| crystal | system | method | remark | ΔG_ads (harmonic approximation, 200 °C, 10 Pa) [eV] | ΔG_ads (harmonic approximation, 300 °C, 10 Pa) [eV] | ΔG_ads (harmonic approximation, 400 °C, 10 Pa) [eV] |
|---|---|---|---|---|---|---|
| SiBr4 adsorbed on the (10-12) facet of TaSi2 with Si as the terminating layer | - | r2SCAN+rVV10//rev-vdW-DF2 | the same calculation in rev-vdW-DF2 missed its lab check on binding energies | 0.75 | 1.00 | 1.25 |
| SiH2F2* on Ni/Si-terminated NiSi(111) | - | optB88-vdW//rev-vdW-DF2 | the same calculation in rev-vdW-DF2 missed its lab check on binding energies | 0.76 | 0.97 | 1.18 |
| CH2CCHCCH adsorbed on Mo(110) | - | rev-vdW-DF2 | this method missed its lab check on binding energies | -4.51 | -4.18 | -3.86 |
| TaI3 adsorbed on the (110) facet of Al3Ta with Al as the terminating layer | - | optB88-vdW//rev-vdW-DF2 | the same calculation in rev-vdW-DF2 missed its lab check on binding energies | -3.13 | -2.84 | -2.55 |
| adsorbed PH3 on Cu(111) | - | RPBE//rev-vdW-DF2 | the same calculation in rev-vdW-DF2 missed its lab check on binding energies | 0.84 | 1.05 | 1.25 |
| atomic zinc adsorbed on rhodium (111) | - | rev-vdW-DF2 | this method missed its lab check on binding energies | -0.72 | -0.52 | -0.32 |
| atomic chlorine adsorbed on RhAl(110) exposing both Al and Rh atoms | - | r2SCAN+rVV10//rev-vdW-DF2 | the same calculation in rev-vdW-DF2 missed its lab check on binding energies | -2.70 | -2.50 | -2.29 |
| SiH3OC(CH3)(CHC(CH3)(O)) on CoSi2(111), Si termination | - | rev-vdW-DF2 | this method missed its lab check on binding energies; a lower, chelated state may have been missed | 0.31 | 0.61 | 0.91 |
| Ru(acac)2(CO)2 adsorbed on Al-terminated RuAl(100) | acac: acetylacetonate | optB88-vdW//rev-vdW-DF2 | the same calculation in rev-vdW-DF2 missed its lab check on binding energies | -2.53 | -2.16 | -1.79 |
| Al(CH3CH(CH2)CH3)2Cl adsorbed on Al/Co-terminated CoAl(110) | - | optB88-vdW//rev-vdW-DF2 | the same calculation in rev-vdW-DF2 missed its lab check on binding energies; some starts fell apart, so it may be short-lived | -0.71 | -0.41 | -0.11 |
| Al(CH3)2Cl adsorbed on Al/Ir-terminated IrAl(110) | - | r2SCAN+rVV10//rev-vdW-DF2 | the same calculation in rev-vdW-DF2 missed its lab check on binding energies | -0.76 | -0.47 | -0.19 |
| CH3Cl adsorbed at the Ru/Si-terminated (110) face of CsCl-type RuSi | - | optB88-vdW//rev-vdW-DF2 | the same calculation in rev-vdW-DF2 missed its lab check on binding energies | 0.61 | 0.82 | 1.03 |